Simulation summary

| Formula | Symmetry | Case | Theory | Remark | Result |
|---|---|---|---|---|---|
| dicobalt silicide | #62 | Co randomly substituted for Si, 6.2 per 100 lattice sites, or 19% of the Si sites, begun with parallel moments | PBEsol | any ferromagnetism of this host is weak, and may not be real | mean absolute local magnetic moment 0.54 μB; maximum absolute atomic magnetic moment 1.74 μB |
| AlP | F-43m | in shear on (111) along [11-2], other stresses relaxed | r²SCAN | - | strain energy at 1.4% shear strain 0.5 meV/atom; strain energy at 3.5% shear strain 3.2 meV/atom; strain energy at 7% shear strain 12.2 meV/atom; strain energy at 10.5% shear strain 26.5 meV/atom; strain energy at 14% shear strain 45.3 meV/atom; strain energy at 17.5% shear strain 68.0 meV/atom |
| reaction [MoO2(C2H3O2)(C2H4O2)(OH)(H2O)](aq) ⇌ [MoO3(C2H3O2)(C2H4O2)]⁻(aq) + H2O + H⁺(aq) | - | ligand, in any protonation state: acetate | r²SCAN-D4/SMD//B3LYP-D4 with 12 explicit outer waters | the same calculation in ωB97M-V/SMD missed its lab check; the method's mean absolute error on like measurements is 2.6 log units | acid dissociation constant (pKa) at 25 °C -0.7 |
| ferroelectric Pca2_1 Hf0.5Zr0.5O2(001) film sandwiched between Ti-terminated TiN(111) electrodes under short-circuit conditions | - | 8 cation planes thick, ordered alloy, rock-salt TiN strained to fit the film, abrupt single-domain model, polarization counted from cubic fluorite, with 1/2 H added for each outermost cation at its top interface, at the top electrode | PBEsol with a finer k-mesh on r²SCAN+rVV10 geometries | the same calculation in r2SCAN+rVV10 missed its lab check; includes any change in the interface's bonding | n-type Schottky barrier for P away from the electrode relative to P toward it -0.43 eV |